DFT results

We ran TM on NaIn2I3 (space group Immm) and found that its calculated band gap is 1.65 eV.
When a (0001) slab of Ru2Co5 (film thickness ~14 Å, {111}-oriented with respect to the parent cubic axes, Fe in place of the outermost Ru) is calculated with HSE06 hybrid DFT, the calculated band gap is 0.00 eV.
When a (110) slab of tetragonal CaMgLa2 (space group P4/mmm) (8.5 Å thick) is calculated with HSE03+SOC, the calculated band gap is 0.00 eV.
We ran r2SCAN meta-GGA on a (11-20) slab of rhombohedral Sc2Zr3Zn2 (space group R3m) (4.8 Å thick) and found that its calculated band gap is 0.00 eV.
When the (101) surface of MoCr8 (space group I4/mmm) (10.8 Å film) is calculated with HSE06 hybrid DFT, the calculated band gap is 0.00 eV.
We ran DFT (PBEsol) on the (010) surface of Y6ZnSe5 (space group C2/m) (6.1 Å film) and found that its calculated band gap is 0.00 eV.
We ran HSE06+D3(BJ) on a two-dimensional (2D) nanosheet of monoclinic WSeTe (space group C2/m) (1 ML) and found that its calculated band gap is 0.00 eV.
When Ta6FeRu (space group C2/m) is calculated with DFT-LDA, the calculated band gap is 0.00 eV.